Task: estimate the r²SCAN+rVV10 result for wurtzite GaN with Sr on 25% of the cation sites and Zr on 25% of the cation sites (stress-free, one quasi-random Ga24Sr12Zr12N48 cell) (remark: not checked against measurements).
Answer: longitudinal sound speed along c at open circuit 5.48 km/s

Q: What does ωB97X-D3(BJ) give for gaseous tBuCl (name: tert-butyl chloride)?
A: The zero-point energy is 3.356 eV.

Q: What does PBEsol on rescaled r²SCAN geometries (VASP) give for interstitial silver at a coherent (111) twin boundary in Ge (germanium) (Fd-3m) (charge state +1) (remark: not checked against measurements)?
A: The segregation energy (on the lowest site in the fault, negative if bound) is -0.167 eV.

Q: What does transition-state theory on RPBE//r²SCAN+rVV10 give for the etch step *OH + *OH → *O + H2O(g) (H2O forming from OH and a neighbouring OH; once the site has reacted with 2 HBr) on adsorbate-free m-HfO2(001) (1.06 nm² supercell) (remark: not checked against measurements; the initial surface may have a lower form; the products lie above the transition state; the surface is metastable, as it has a lower form)?
A: The log10 of the rate constant of crossing the barrier in s⁻¹ (25 °C) is -6.7, the log10 of the rate constant of crossing the barrier in s⁻¹ (250 °C) is 1.8 and the log10 of the rate constant of crossing the barrier in s⁻¹ (600 °C) is 6.2.

Task: estimate the scalar-relativistic CCSD(T) result for an isolated Ag⁰–Sn⁰ atom pair (lowest state found, referenced to the free atoms) (remark: not checked against measurements).
Answer: interaction energy (1.5 Å apart) 29.30 eV, interaction energy (1.6 Å apart) 18.43 eV, interaction energy (1.8 Å apart) 6.524 eV, interaction energy (2 Å apart) 1.442 eV, interaction energy (2.2 Å apart) -0.673 eV and interaction energy (2.4 Å apart) -1.468 eV

Task: estimate the PBEsol result for the polar Pca2₁ phase of Hf0.5Zr0.5O2 with 12.5 cat.% Dy and compensating vacancies on 3.12% of O sites (stress-free, one Hf14Zr14Dy4O62 SQS, monodomain, 1 = long axis, 3 = polarization direction with fluorite as the nonpolar reference) (remark: not checked against measurements).
Answer: elastic constant C44 69 GPa, elastic constant C55 57 GPa and elastic constant C66 94 GPa

Task: estimate the HSE06 on r²SCAN geometries result for an O atom (bonded to 2 In and 2 Zn at 2.02 to 2.23 Å) in amorphous phase of In-Ga-Zn-O with 1:1:2 cation stoichiometry (pristine, quenched model 4) (remark: such values missed their lab check; a learned potential made the glass; the sign means little, as η is near 1).
Answer: quadrupole coupling C_Q of ¹⁷O -1.91 MHz

Task: estimate the PBEsol result for Ru(0001)-supported Sb5 cluster (most favorable adsorption geometry found, cluster unreacted with the surface) (remark: the same calculation in r2SCAN+rVV10 missed its lab check; a larger cell may hold a lower, longer shape).
Answer: energy to detach one atom as an isolated adatom -0.03 eV

Q: What does r2SCAN give for interstitial F at the coincidence interface of Al-terminated θ-CuAl2(001) with O-terminated α-quartz SiO2(0001) (energetically preferred site, 1.08 nm² of interface per solute atom, 3:5 surface cells matched at 15°, mismatch strain of 3.5% and -0.4% taken up by SiO2) (remark: an idealized interface, with no sites tried inside the SiO2; the partner has distorted)?
A: The shortest F-Al distance from the solute is 1.81 Å and the Voronoi volume of the F solute is 16.8 Å³.

Q: What does r²SCAN+rVV10 give for the reaction N-H* + Si2Cl6 → N-SiCl3* + SiHCl3 (first ligand exchange; SiCl3 = trichlorosilyl) on β-Si3N4 (0001) surface with NH2 and NH densities of 6.0 and 6.0 nm⁻², respectively (1.50 nm² supercell)?
A: The length of the new Si-N bond in the product is 1.66 Å.

Q: What does scalar-relativistic LDA give for an isolated Zn⁰–Sb⁰ atom pair (classical trajectories on the repulsive branch of the lowest potential curve found, at the stated c.m. energy) (remark: not checked against measurements)?
A: The momentum-transfer cross section (at 100 eV) is 4.39 Å², the momentum-transfer cross section (at 300 eV) is 2.84 Å², the momentum-transfer cross section (at 1000 eV) is 1.57 Å² and the momentum-transfer cross section (at 3000 eV) is 0.830 Å².

Q: What does rev-vdW-DF2 give for an adatom of S on the Se face on free-standing monolayer MoSSe (Janus 2H) (remark: not checked against measurements)?
A: The binding energy of the free neutral atom to the sheet (positive if bound) is 1.84 eV.

Q: What does rev-vdW-DF2 give for SiHMe3 adsorbed on bare Ti(0001) (coverage 0.84 per nm², reacted: split into SiC3H9 (on Ti) and H (on Ti), 1 Si-H bond opened) (remark: the same calculation in r2SCAN+rVV10 missed its lab check; the program warned about an electronic state; other products may be lower)?
A: The reactive adsorption energy from the gas (negative if exothermic) is -2.31 eV.

Q: What does r²SCAN+rVV10 give for tetragonal (P42/nmc) ZrO2 with Ag on 6.25% of the cation sites and compensating vacancies on 4.69% of the O sites (stress-free, one quasi-random Zr30Ag2O61 cell) (remark: not checked against measurements)?
A: The mean optical permittivity is 5.05.

Q: What does DD-PBE0 on HSE06 geometries give for a silicon–oxygen divacancy (VSi–VO) in α-quartz silicon dioxide (P3_221) (charge +1, spin 1/2, about C1 symmetry, nucleus: O with 1 O at 1.32 Å and 1 Si at 1.89 Å, 1.32 Å from the atom with the most spin) (remark: this charge is never the stable one)?
A: The isotropic ¹⁷O hyperfine coupling a is -66.4 MHz, the axial ¹⁷O hyperfine coupling b (A∥ = a + 2b) is -79.7 MHz, the quadrupole coupling eQVzz/h of ¹⁷O is -14.9 MHz and the net spin on the atom (in its Voronoi cell) is 0.434 electrons.

Task: estimate the a collision-limit estimate on r²SCAN-D4//PBE0-D3(BJ) result for the gas-phase reaction TiCl3(OCH2CF3) → TiCl3 + OCH2CF3 (remark: not checked against measurements).
Answer: log10 of an upper bound on the high-pressure rate constant in s⁻¹ (200 °C) -24.9, log10 of an upper bound on the high-pressure rate constant in s⁻¹ (300 °C) -17.2 and log10 of an upper bound on the high-pressure rate constant in s⁻¹ (400 °C) -11.8